Within DFT-HSE06, In8AlGaAs10 (Cm) (remark: doubtful: it includes the strain energy of another functional's geometry) is found to have a mixing enthalpy with respect to Imm2 In₄AlAs₅ and Imm2 In₄GaAs₅ of 0.159 meV per atom.